First-principles data

PBEsol at r²SCAN's lattice gives the N-Al pair (N(O)–Al(Ge)) in argutite (GeO2) (C1-symmetric defect with net charge +4) (remark: the defect has a further local mode, which wasn't calculated; further local modes may be missing) a mean separation of the defect's nitrogen atom from 2 neighbouring oxygen atoms of 1.274 Å and a mean separation of the defect's aluminum atom from 3 neighbouring oxygen atoms of 1.744 Å.